Calculated properties

crystal	case	theory	remark	work function change upon coating [eV]
clean Cu(111)	ordered monolayer of the thiol C11H22S (R-SH → RS* + ½ H2, R = undec-10-enyl), packing density 4.55 molecules/nm², 1 per supercell	optB88-vdW on rev-vdW-DF2 geometries	this kind of calculation missed its lab check; without the metal adatoms that real thiolates bind; such changes were mostly too negative; noisy by about 0.05 eV	-0.73